Relaxed structures from a DFT study of Be (P63/mmc); in shear on (10-10) along [-12-10]

They can include metastable forms, forms that only their symmetry keeps from distorting, and reference structures, such as a clean host or a free molecule. Many lattices were held, and may come from another functional.

The crystal (Be), relaxed in r2SCAN with its shear strain held at 1.4% and its other strains free:
{"group": "P2_1/m", "cell": {"a": 2.25, "b": 3.57, "c": 2.263, "beta": 119.38}, "sites": [["Be", "2e", 0.3332, 0.75, 0.6687]]}

The crystal (Be), relaxed in r2SCAN with its shear strain held at 3.5% and its other strains free:
{"group": "P2_1/m", "cell": {"a": 2.232, "b": 3.568, "c": 2.261, "beta": 118.4}, "sites": [["Be", "2e", 0.3322, 0.75, 0.6715]]}

The crystal (Be), relaxed in r2SCAN with its shear strain held at 7% and its other strains free:
{"group": "P2_1/m", "cell": {"a": 2.209, "b": 3.564, "c": 2.255, "beta": 116.63}, "sites": [["Be", "2e", 0.3288, 0.75, 0.6761]]}

The crystal (Be), relaxed in r2SCAN with its shear strain held at 10.5% and its other strains free:
{"group": "P2_1/m", "cell": {"a": 2.191, "b": 3.555, "c": 2.246, "beta": 114.74}, "sites": [["Be", "2e", 0.3236, 0.75, 0.6811]]}

The crystal (Be), relaxed in r2SCAN with its shear strain held at 14% and its other strains free:
{"group": "P2_1/m", "cell": {"a": 2.18, "b": 3.542, "c": 2.233, "beta": 112.72}, "sites": [["Be", "2e", 0.3162, 0.75, 0.6871]]}

The crystal (Be), relaxed in r2SCAN with its shear strain held at 17.5% and its other strains free:
{"group": "P2_1/m", "cell": {"a": 2.173, "b": 3.525, "c": 2.218, "beta": 110.63}, "sites": [["Be", "2e", 0.3059, 0.75, 0.696]]}

The crystal (Be), relaxed in r2SCAN with its shear strain held at 12.25% and its other strains free:
{"group": "P2_1/m", "cell": {"a": 2.185, "b": 3.549, "c": 2.239, "beta": 113.74}, "sites": [["Be", "2e", 0.3199, 0.75, 0.6838]]}

The crystal (Be), relaxed in r2SCAN with its shear strain held at 16.21% and its other strains free:
{"group": "P2_1/m", "cell": {"a": 2.176, "b": 3.532, "c": 2.223, "beta": 111.4}, "sites": [["Be", "2e", 0.3098, 0.75, 0.6924]]}

The crystal (Be), relaxed in r2SCAN with its shear strain held at 14.93% and its other strains free:
{"group": "P2_1/m", "cell": {"a": 2.178, "b": 3.538, "c": 2.229, "beta": 112.17}, "sites": [["Be", "2e", 0.3136, 0.75, 0.6891]]}

The crystal (Be), relaxed in PBEsol with its shear strain held at 1.4% and its other strains free:
{"group": "P2_1/m", "cell": {"a": 2.245, "b": 3.56, "c": 2.257, "beta": 119.38}, "sites": [["Be", "2e", 0.3331, 0.75, 0.6686]]}

The crystal (Be), relaxed in PBEsol with its shear strain held at 3.5% and its other strains free:
{"group": "P2_1/m", "cell": {"a": 2.227, "b": 3.559, "c": 2.256, "beta": 118.41}, "sites": [["Be", "2e", 0.3321, 0.75, 0.6712]]}

The crystal (Be), relaxed in PBEsol with its shear strain held at 7% and its other strains free:
{"group": "P2_1/m", "cell": {"a": 2.203, "b": 3.554, "c": 2.25, "beta": 116.64}, "sites": [["Be", "2e", 0.3291, 0.75, 0.6754]]}

The crystal (Be), relaxed in PBEsol with its shear strain held at 10.5% and its other strains free:
{"group": "P2_1/m", "cell": {"a": 2.186, "b": 3.546, "c": 2.241, "beta": 114.74}, "sites": [["Be", "2e", 0.3242, 0.75, 0.68]]}

The crystal (Be), relaxed in PBEsol with its shear strain held at 14% and its other strains free:
{"group": "P2_1/m", "cell": {"a": 2.175, "b": 3.533, "c": 2.229, "beta": 112.75}, "sites": [["Be", "2e", 0.3172, 0.75, 0.6857]]}

The crystal (Be), relaxed in PBEsol with its shear strain held at 17.5% and its other strains free:
{"group": "P2_1/m", "cell": {"a": 2.168, "b": 3.517, "c": 2.215, "beta": 110.67}, "sites": [["Be", "2e", 0.3079, 0.75, 0.6939]]}

The crystal (Be), relaxed in PBEsol with its shear strain held at 21% and its other strains free:
{"group": "C2/m", "cell": {"a": 2.536, "b": 3.503, "c": 2.157, "beta": 125.9}, "sites": [["Be", "2c", 0, 0, 0.5]]}

The crystal (Be), relaxed in PBEsol with its shear strain held at 12.25% and its other strains free:
{"group": "P2_1/m", "cell": {"a": 2.18, "b": 3.54, "c": 2.235, "beta": 113.76}, "sites": [["Be", "2e", 0.3208, 0.75, 0.6826]]}

The crystal (Be), relaxed in PBEsol with its shear strain held at 15.29% and its other strains free:
{"group": "P2_1/m", "cell": {"a": 2.172, "b": 3.528, "c": 2.224, "beta": 111.99}, "sites": [["Be", "2e", 0.3141, 0.75, 0.6883]]}

The crystal (Be), relaxed in RPBE with its shear strain held at 1.4% and its other strains free:
{"group": "P2_1/m", "cell": {"a": 2.27, "b": 3.594, "c": 2.283, "beta": 119.39}, "sites": [["Be", "2e", 0.3331, 0.75, 0.6685]]}

The crystal (Be), relaxed in RPBE with its shear strain held at 3.5% and its other strains free:
{"group": "P2_1/m", "cell": {"a": 2.252, "b": 3.593, "c": 2.281, "beta": 118.4}, "sites": [["Be", "2e", 0.3322, 0.75, 0.671]]}

The crystal (Be), relaxed in RPBE with its shear strain held at 7% and its other strains free:
{"group": "P2_1/m", "cell": {"a": 2.228, "b": 3.588, "c": 2.276, "beta": 116.65}, "sites": [["Be", "2e", 0.3293, 0.75, 0.675]]}

The crystal (Be), relaxed in RPBE with its shear strain held at 10.5% and its other strains free:
{"group": "P2_1/m", "cell": {"a": 2.211, "b": 3.58, "c": 2.267, "beta": 114.76}, "sites": [["Be", "2e", 0.3249, 0.75, 0.6796]]}

The crystal (Be), relaxed in RPBE with its shear strain held at 14% and its other strains free:
{"group": "P2_1/m", "cell": {"a": 2.199, "b": 3.567, "c": 2.256, "beta": 112.76}, "sites": [["Be", "2e", 0.318, 0.75, 0.6848]]}

The crystal (Be), relaxed in RPBE with its shear strain held at 17.5% and its other strains free:
{"group": "P2_1/m", "cell": {"a": 2.192, "b": 3.55, "c": 2.242, "beta": 110.7}, "sites": [["Be", "2e", 0.3091, 0.75, 0.6924]]}

The crystal (Be), relaxed in RPBE with its shear strain held at 21% and its other strains free:
{"group": "P2_1/m", "cell": {"a": 2.186, "b": 3.531, "c": 2.218, "beta": 108.5}, "sites": [["Be", "2e", 0.2909, 0.75, 0.7091]]}

The crystal (Be), relaxed in RPBE with its shear strain held at 12.25% and its other strains free:
{"group": "P2_1/m", "cell": {"a": 2.204, "b": 3.574, "c": 2.261, "beta": 113.77}, "sites": [["Be", "2e", 0.3214, 0.75, 0.6819]]}

The crystal (Be), relaxed in RPBE with its shear strain held at 15.66% and its other strains free:
{"group": "P2_1/m", "cell": {"a": 2.195, "b": 3.56, "c": 2.249, "beta": 111.79}, "sites": [["Be", "2e", 0.3142, 0.75, 0.6882]]}
